{"formula": "tetragonal TiAlN₂(001) [rock salt (100)]/orthorhombic RuGa₂(111) interface", "xc": "r²SCAN+rVV10 with HSE06 band edges", "remark": "this method failed a lab check: a barrier's change between two metals on one substrate", "ΦBn [eV]": 0.779, "ΦBp [eV]": -0.190}
{"formula": "Fm-3m Cu(110) on P21/c La2SiO5(100)", "xc": "r²SCAN+rVV10", "remark": "this method failed a lab check: work of separation", "interface separation energy [J/m^2]": 1.11}
{"formula": "hexagonal MoS₂(0001) on a tetragonal ZnF₂(101) substrate", "xc": "r²SCAN+rVV10 with HSE06 band edges", "valence band offset of MoS₂ with respect to ZnF₂ [eV]": 3.94, "conduction band offset of MoS₂ with respect to ZnF₂ [eV]": -0.771}
{"formula": "cubic KCl(110)/tetragonal CuGaS₂(110)", "xc": "r²SCAN+rVV10", "interface separation energy [J/m^2]": 0.380, "minimum interfacial distance [Å]": 2.40, "potential step due to the interface dipole [eV]": -2.08}
{"formula": "orthorhombic BaGeO₃(001)/tetragonal Bi₂O₂Te(112)", "xc": "r²SCAN+rVV10", "interface separation energy [J/m^2]": 0.701, "minimum interfacial distance [Å]": 2.34, "potential step due to the interface dipole [eV]": -1.44}
{"formula": "In0.875Ga0.125As/In0.8125Al0.1875As0.875P0.125 on InAs0.375P0.625(001)", "xc": "HSE06 with spin–orbit coupling", "conduction band offset of In₀.₈₁₂₅Al₀.₁₈₇₅As₀.₈₇₅P₀.₁₂₅ with respect to In₀.₈₇₅Ga₀.₁₂₅As [eV]": 0.299, "valence band offset of In₀.₈₇₅Ga₀.₁₂₅As with respect to In₀.₈₁₂₅Al₀.₁₈₇₅As₀.₈₇₅P₀.₁₂₅ [eV]": 0.191, "theoretical bandgap of In₀.₈₇₅Ga₀.₁₂₅As [eV]": 0.358, "theoretical bandgap of In₀.₈₁₂₅Al₀.₁₈₇₅As₀.₈₇₅P₀.₁₂₅ [eV]": 0.847}
{"formula": "Pm-3m CoAl(100) on P4/nmm BiOI(001)", "xc": "r²SCAN+rVV10", "remark": "this method failed a lab check: work of separation", "interface separation energy [J/m^2]": 1.36}
{"formula": "tetragonal TiAlN₂(001) [rock salt (100)]/orthorhombic P(010) interface", "xc": "r²SCAN+rVV10 with HSE06 band edges", "remark": "this method failed a lab check: a barrier's change between two metals on one substrate", "ΦBn [eV]": 0.155, "ΦBp [eV]": 0.238}
{"formula": "C2/m Zn2V2O7(021) on P-3m1 HfS2(0001)", "xc": "r²SCAN+rVV10 with HSE06 band edges", "valence band offset of Zn₂V₂O₇ with respect to HfS₂ [eV]": -2.01, "conduction band offset of Zn₂V₂O₇ with respect to HfS₂ [eV]": -0.406}
{"formula": "palmierite-type Ba₃V₂O₈(0001)/monoclinic Ta₂O₅(100)", "xc": "r²SCAN+rVV10", "interface separation energy [J/m^2]": 0.409, "minimum interfacial distance [Å]": 2.96, "potential step due to the interface dipole [eV]": -0.193}
{"formula": "WS₂/HgI₂ bilayer", "xc": "r²SCAN+rVV10", "interlayer binding energy [meV Å⁻²]": 11.4, "separation between the two sheets [Å]": 3.54, "interface dipole barrier [eV]": 0.00117}
{"formula": "P63mc BeO(10-10) on P6322 BaAl2O4(10-10), fit 2", "xc": "r²SCAN+rVV10 with HSE06 band edges", "valence band offset of BeO with respect to BaAl₂O₄ [eV]": -0.264, "conduction band offset of BeO with respect to BaAl₂O₄ [eV]": 3.70}